First-principles data

With PET-MAD-S 1.6 (machine-learned potential), we obtain for PtPdTe2Se2 (space group P2/m) (1 + 1 superlattice) a formation energy from the elements of -0.4 eV atom⁻¹.
With DFT (PBEsol), we obtain for NiAs-type NiBi (space group P63/mmc) a formation energy from the elements of 0.0 eV atom⁻¹. As measured, it has a formation enthalpy of -7.7 kJ/mol (hexagonal, 298 K).